First-principles data

We ran LDA on monoclinic In₃Ga₃PAs₅ [Cm, no. 8] (remark: doubtful: it includes the strain energy of another functional's geometry) and found that its ΔHf is -0.24 eV atom⁻¹.